First-principles data

Ag3Cu [R-3m] by MACE-MPA-0 (machine-learned potential) → lowest zone-center optical phonon frequency (negative if imaginary) 26.78 1/cm
orthorhombic Pt6Cu5As [Immm, no. 71] by PBEsol → lowest zone-center optical phonon frequency (negative if imaginary) 66.33 1/cm
tetragonal LaRhAsO [P4/nmm, no. 129] by PBEsol → lowest zone-center optical phonon frequency (negative if imaginary) 66.52 1/cm
Cs2MoOF5 [I4mm] by SevenNet-l3i5+D3(BJ) (machine-learned potential) → lowest zone-center optical phonon frequency (negative if imaginary) 36.82 1/cm